HSE06-D3(BJ)//r2SCAN+rVV10 predicts that the reaction Mg* + 2 F* + HCl(g) → Mg vacancy + MgFCl(g) + HF(g) at a top Mg atom (originally bonded to 3 O and 3 F) on fluorinated MgO(111), with 13.1 F per nm² (1.22 nm² cell) (remark: r2SCAN+rVV10 missed its lab check on which materials etch) has an overall reaction energy per atom removed of 6.86 eV.
ωB97M-V//r2SCAN+rVV10 gives the reaction Zr* + 4 CH3SH(g) → Zr vacancy holding 4 H + Zr(SCH3)4(g) at a top Zr atom (originally bonded to 6 O) on bare monoclinic ZrO2(-111) (1.33 nm² cell) (remark: r2SCAN+rVV10 missed its lab check on which materials etch) an overall reaction energy per atom removed of 1.51 eV.
r2SCAN+rVV10 gives the reaction Al* + 3 HCl(g) + PEt3(g) → Al vacancy holding 3 H + AlCl3(PEt3)(g) at a top Al atom (originally bonded to 3 O) on bare α-Al2O3(0001) (1.37 nm² cell) (remark: not checked against measurements) an overall reaction energy per atom removed of -3.17 eV.
RPBE//r2SCAN+rVV10 gives the etch reaction ZnF2(s) + N2H4(g) → ZnF2(N2H4)(g) of bulk ZnF2 (space group P42/mnm) (remark: only r2SCAN+rVV10 has a lab check's verdict) an overall reaction energy per atom removed of 0.58 eV.
rev-vdW-DF2//r2SCAN+rVV10 predicts that the reaction Y* + 3 F* + TMEDA(g) → Y vacancy + YF3(TMEDA)(g) (TMEDA = tetramethylethylenediamine) at a top Y atom (originally bonded to 3 O and 3 F) on fluorinated bixbyite Y2O3(111) with 3.1 F/nm² (1.94 nm² cell) (remark: not checked against measurements) has an overall reaction energy per atom removed of 5.73 eV.
RPBE//r2SCAN+rVV10 gives the reaction Zr* + 4 F* + 3 SiBr4(g) → ZrFBr3(g) + 3 SiFBr3(g) at the added Zr atom (originally bonded to 6 F) on β-ZrF4(100) with one added ZrF4 unit (1.54 nm² cell) (remark: r2SCAN+rVV10 missed its lab check on which materials etch) an overall reaction energy per atom removed of -0.87 eV.
ωB97M-V//r2SCAN+rVV10 predicts that the reaction In* + 3 F* + 2 NH3(g) → In vacancy + InF(NH2)2(g) + 2 HF(g) at a top In atom (originally bonded to 3 O and 3 F) on fluorinated bixbyite In2O3(111) with 3.4 F/nm² (1.78 nm² cell) (remark: r2SCAN+rVV10 missed its lab check on which materials etch) has an overall reaction energy per atom removed of 7.46 eV.
rev-vdW-DF2//r2SCAN+rVV10 predicts that the etch reaction MnCl2(s) + THF(g) → MnCl2(THF)(g) of bulk MnCl2 crystal (space group R-3m) (remark: only r2SCAN+rVV10 has a lab check's verdict) has an overall reaction energy per atom removed of 0.98 eV.